Calculated properties

HISS+SOC gives CsRbAg₆Te₃S in Cm an energy relative to the composition-weighted average of CsRbAg₆Te₄ and CsRbAg₆S₄ in their C2/m forms of 2.702 meV/atom.